First-principles data

Sn2GeSe2S (Cm)
functional: DFT (PBEsol)
atomic volume: 24.0 Å^3/atom